Simulation summary

Calculations on ZrTi3Co2Ni2Ge4 (space group Pm) (at p = 4.5 GPa) with SevenNet-l3i5 (machine-learned potential) yield a mean atomic volume of 14 Å3/atom. With MACE-MPA-0 (machine-learned potential), we obtain for Hf2PdNi3Al2 (space group P3m1) (-1% uniaxial strain along [11-20]) a mean atomic volume of 15 Å3/atom. With optB86b-vdW, we obtain for Hf2TaMn3 (space group R-3m) a mean atomic volume of 15 Å3/atom. With PBEsol, we obtain for Zn4TeSSe2 (space group Cm) a mean atomic volume of 23 Å3/atom.